Task: estimate the r2SCAN result for Ni3(PO4)(P2O7) (P2_1/c).
Answer: D_calc 3.83 g/cm^3, decomposition energy ΔE_d (compound minus competing phases) 43 meV/atom and E_coh 5.15 eV/atom

Task: estimate the HSE06 result for Zn2SiO4 (zinc orthosilicate) (Pnma).
Answer: computed band gap 4.64 eV
In the lab, Zn2SiO4 (willemite, R-3) shows a band gap of 5.4 eV.

Task: estimate the Boltzmann equation in r²SCAN result for CrGeO4 (Cmmm) (temperature: 300) (remark: without scattering by electrons or spins; metallic, and in good metals electrons carry most of the heat; the lattice part leaves out scattering by electrons, so may be too high).
Answer: average lattice thermal conductivity at 300 K (r2SCAN) 28.3 W/(m·K), minimum principal component of κ_ph(300 K) from the BTE at the r²SCAN level 18.44 W/(m·K) and r2SCAN Boltzmann-transport lattice thermal conductivity anisotropy (highest/lowest direction) at 300 K 2.23

Task: estimate the r²SCAN+rVV10 result for Ga2Sn3Bi2 (Pnnm).
Answer: K_0 43 GPa

Task: estimate the Boltzmann equation in the hybrid HSE06+D3 result for InGeSe (R-3m) (temperature: 300, grain: 20).
Answer: average lattice thermal conductivity at 300 K from the Boltzmann transport equation (HSE06) 12.04 W/(m·K), smallest principal value of the HSE06 BTE lattice thermal conductivity tensor at 300 K 2.76 W/(m·K), max-to-min anisotropy ratio of the phonon thermal conductivity at 300 K from HSE06 BTE calculations 6.05, mean frequency-normalised phonon linewidth at 300 K from HSE06 Boltzmann transport 0.55 %, coherence (tunnelling) conductivity normalised to total κ_L at 300 K (HSE06 + BTE) 0.34 % and average lattice thermal conductivity at 300 K for a grain size of 20 nm (BTE, HSE06) 2.855 W/(m·K)

Task: estimate the r2SCAN result for Li2MgTiO4 (I-4m2).
Answer: r2SCAN-calculated ε_inf 4.44

Q: What does r2SCAN give for K2Ti2O5 (C2/m)?
A: The computed minimum direct band gap is 3.81 eV.

Task: estimate the r²SCAN with the gap of HSE06, with independent particles result for ordered Ga0.75Al0.25N (Pmn2_1).
Answer: n_max at 532 nm 2.25

Q: What does r2SCAN give for the (104) surface of MnCo3Ga4 (P4/mmm)?
A: The surface energy is 1.43 J/m2.

Task: estimate the DD-r²SCANH with spin-orbit coupling result for hexagonal lanthanum oxysulphide.
Answer: excess of the smallest direct bandgap over the fundamental bandgap at the DD-r2SCANH level 0.33 eV

Q: What does r2SCAN give for Cu2Al2TeSe3 (C2)?
A: The K_0 is 67 GPa.

Q: What does r2SCAN give for Sr2GaN (Pnma)?
A: The magnetic moment is 0.00 Bohr magnetons per atom.